Simulation summary

With r2SCANh, we obtain for wurtzite-stannite CdCu2S4Si an electronic dielectric constant of 6.15, a wavenumber of the lowest optical phonon at the Γ point of 53 cm⁻¹ and a highest zone-centre vibrational frequency including the LO shift of 551 cm⁻¹.
Calculations on a (30-31)-oriented O4Sn3Sr surface [P-62c, no. 190] with r2SCAN meta-GGA (remark: perhaps lowered by a distortion) yield a surface energy of 0.6 J/m^2.